Simulation summary

PBEsol+DMFT gives C3 Cr1 Ta1 Ti1 (Imm2) (fixed CrZrTaC<sub>3</sub> cell) a max. long-lived d moment (PM state) of 2.154 μB and a maximum short-time (τ = 0) d-shell moment of 2.698 μB.